DFT results

compound  case  theory  remark  log10 of the reaction rate per free site in s⁻¹ from the gas phase at 1 Torr and 25 °C  log10 of the reaction rate per free site in s⁻¹ from the gas phase at 1 Torr and 250 °C  log10 of the reaction rate per free site in s⁻¹ from the gas phase at 1 Torr and 600 °C  log10 k (k in s⁻¹, reaction from the adsorbed state, 25 °C)  log10 k (k in s⁻¹, reaction from the adsorbed state, 250 °C)  log10 k (k in s⁻¹, reaction from the adsorbed state, 600 °C)
α-cristobalite SiO2(101) with 4.9 × 10¹⁴ NH2 cm⁻²  etch step (*O)3SiF + HF(g) → (*O)2SiF2 + *OH (HF breaking the Si-O back bond), 1.63 nm² cell  transition-state theory on HSE06-D3(BJ)//r2SCAN+rVV10  r2SCAN+rVV10 missed its lab check on barriers; the surface is metastable, as it has a lower form  -12.5  -6.1  -2.6  -12.4  -1.8  3.9